Calculated properties

Task: estimate the HSE06 hybrid DFT result for a Ga vacancy near the interface of amorphous Al2O3 on β-Ga2O3(-201) (2.3 Å into β-Ga2O3 from interface 1) (remark: one site in one model; includes a wider rearrangement of the stack; this method missed its lab check).
Answer: thermodynamic transition level ε(+2/+1) relative to the β-Ga2O3 VBM 1.24 eV, thermodynamic transition level ε(+2/-1) relative to the β-Ga2O3 VBM 1.42 eV and thermodynamic transition level ε(+1/-1) relative to the β-Ga2O3 VBM 1.52 eV

Q: What does TASK give for interstitial H near the interface of amorphous SiO2 on β-Ga2O3(-201) (5.9 Å into the amorphous SiO2 from interface 2, bonded to 1 O at charge +1, bonded to 1 Si at charge -1) (remark: one site in one model; a metastable level in HSE06; includes a wider rearrangement of the stack; not converged with the cell's size; the same calculation in HSE06 missed its lab check)?
A: The thermodynamic transition level ε(0/-1) relative to the β-Ga2O3 VBM is 1.12 eV.